crystal, symmetry, method, r2SCAN phonon thermal conductivity in the a direction at 300 K from Boltzmann transport theory [W/(m·K)], "lattice contribution to the thermal conductivity along b at 300 K (Boltzmann transport, r2SCAN meta-GGA) [W/(m·K)]", r2SCAN BTE lattice thermal conductivity along c at 300 K [W/(m·K)], "phonon mean free path at which the normalized cumulative κL reaches 0.5 (BTE with r2SCAN, T = 300 K) [nm]", "isotope-pure κph at T = 300 K, averaged over directions (BTE, r2SCAN) [W/(m·K)]", "Γ_4ph/Γ_total of heat-carrying phonons at 300 K (r2SCAN, BTE) [%]"
SrGeTeO₆, P312, r2SCAN, 12.34, 12.34, 5.72, 35.4, 10.31, 4.8
LiInTe₂ (lithium indium telluride), I4̄2d, r2SCAN+rVV10, 3.96, 3.96, 5.28, 110.8, 4.47, 24.3
AlSiO₃, P3̄1m, r2SCAN, 68.68, 68.68, 45.72, 140.1, 61.37, 1.7
zircon thorium germanate, -, r2SCAN, 10.69, 10.69, 12.26, 56.3, 11.25, 4.0